Within PBEsol, Cd2Pb8SSe6Te3 [Pm] is found to have an average distance between S and its 6 nearest neighbours of 2.906 angstrom and an average distance between Te and its 6 nearest neighbours of 3.152 angstrom.
An isolated sheet of Br2FY was studied in r²SCAN, where its electron affinity χ equals 3.52 eV.